DFT results

At the r²SCAN+rVV10 level, a (10-11)-oriented Tl3ScIn2Se6 surface (P-3m1, trigonal) shows a surface energy per unit area of 0.48 J m⁻². At the DFT (r2SCAN) level, a (21-1)-oriented Ti5Re3OsPd surface (Pm, monoclinic) shows a surface energy per unit area of 2.88 J m⁻². At the DFT (r2SCAN) level, a (100)-oriented RuTeSe surface (Pbca, orthorhombic) shows a surface energy per unit area of 0.98 J m⁻². At the DFT (r2SCAN) level, a (010)-oriented TiTa2C3 surface (Immm, orthorhombic) shows a surface energy per unit area of 1.79 J m⁻². At the r²SCAN+rVV10 level, a (221)-oriented antiperovskite La3InO surface (Pm-3m, cubic) shows a surface energy per unit area of 1.23 J m⁻². According to r²SCAN+rVV10, a (101)-oriented Na2MgSiTe4 surface (I-4, tetragonal) has a surface energy per unit area of 0.36 J m⁻². At the DFT (r2SCAN) level, the (10-13) surface of Nb2Co3Ge (P63/mmc) shows a surface energy per unit area of 2.38 J m⁻². At the DFT (r2SCAN) level, a (001)-oriented OsSi2P4 surface (Pc, monoclinic) (remark: may be polar) shows a surface energy per unit area of 1.49 J m⁻². According to r²SCAN+rVV10, the (110) surface of CdSiAsP (I212121) has a surface energy per unit area of 0.85 J m⁻². At the DFT (r2SCAN) level, the (0001) surface of TaPt2 (P-3m1) shows a surface energy per unit area of 1.47 J m⁻². According to DFT (r2SCAN), the (011) surface of Y12AuNb3O28 (P2) (remark: may be polar) has a surface energy per unit area of 1.21 J m⁻². According to DFT (r2SCAN), a (311)-oriented MgRuAl2 surface (Fm-3m, cubic) (remark: perhaps lowered by a distortion) has a surface energy per unit area of 1.09 J m⁻². According to DFT (r2SCAN), the (110) surface of IrSi (iridium monosilicide) (P2_13, cubic) has a surface energy per unit area of 1.61 J m⁻². According to r²SCAN+rVV10, a (01-12)-oriented SrMg2N2 surface (P-3m1, trigonal) has a surface energy per unit area of 1.20 J m⁻². According to DFT (r2SCAN), a (111)-oriented TaWMoAl surface (Pmmm, orthorhombic) has a surface energy per unit area of 3.01 J m⁻². According to DFT (r2SCAN), the (101) surface of SrYMgTaO6 (P21) has a surface energy per unit area of 1.50 J m⁻². At the DFT (r2SCAN) level, a (331)-oriented L21 Ni2MnGa surface shows a surface energy per unit area of 1.83 J m⁻². At the DFT (PBEsol) level, the (11-21) surface of Mg32TeSe25S6 (P-6m2) shows a surface energy per unit area of 0.61 J m⁻². According to DFT (r2SCAN), a (0001)-oriented Li2PbTe2 surface (P-3m1, trigonal) has a surface energy per unit area of 0.25 J m⁻². According to DFT (r2SCAN), the (110) surface of Pb2HfO4 (P42/mbc) has a surface energy per unit area of 0.35 J m⁻². At the DFT (r2SCAN) level, a (11-20)-oriented Cs2NaYBr6 surface (R-3m, rhombohedral) shows a surface energy per unit area of 0.15 J m⁻². According to DFT (r2SCAN), a (0001)-oriented ordered AlSe0.5S0.5 surface (R3m, rhombohedral) has a surface energy per unit area of 0.03 J m⁻². According to DFT (r2SCAN), a (0001)-oriented Zr9C6As4 surface (R-3m, rhombohedral) has a surface energy per unit area of 0.43 J m⁻². At the DFT (r2SCAN) level, a (0001)-oriented ordered BSe0.5S0.5 surface (R3m, rhombohedral) shows a surface energy per unit area of 0.03 J m⁻².